First-principles data

Crystal & Symmetry & Method & Computed band gap [eV] \\
\hline
L12 Pd3Sn & Pm-3m & vdW-DF-cx & 0.00 \\